Compound, Symmetry, Case, Method, Result
HfZrSnS6, -, "sheet, +1.2% biaxial strain in its plane", GGA-PBE, average nearest-neighbor distance ⟨dNN⟩ 2.577 Å; thickness excluding van der Waals radii 2.882 Å; shortest Hf–neighbor distance in the first coordination shell 2.570 Å; maximum first-shell bond length around hafnium 2.570 Å
CrMn4GeC, #36, -, GGA-PBE, max. atomic spin moment ms 2.980 μ_B
TaPtSi, #216, -, GGA-PBE, E_form -0.3 eV atom⁻¹
Fe2Co2Ni, #107, +2.4% shear deformation between [110] and [001], GGA-PBEsol, density of states within about 0.2 eV of the Fermi energy 1.255 states/eV per atom; spin polarisation in the vicinity of the Fermi level -73.63 %; max. atomic spin moment ms 2.551 μ_B; E_strain 2.731 meV atom⁻¹; shear stress 3.369 GPa